Computed values

the aqueous cleavage of the Si-H bond of SiH(GeH3)2-H (a cluster model of SiGe) by water (helped by H3PO4), 3 further explicit waters, etchant at 1 mol/L, direct path with no adduct by ωB97M-V/SMD//B3LYP-D4 (remark: this method missed its lab check) => electronic energy of the entrance-channel complex relative to the separated-reactant asymptote -29.4 kJ/mol, apparent electronic barrier ΔE‡ from the separated reactants, Si-O forms, Si-H breaks and 4 H transfers 88.6 kJ/mol, ΔE_elec of the product complex vs. separated reactants -55.2 kJ/mol